First-principles data

Formula  System  Functional  Only stable charge [e]
cuprite (Cu2O)  point defect S_{O}  HSE  0.00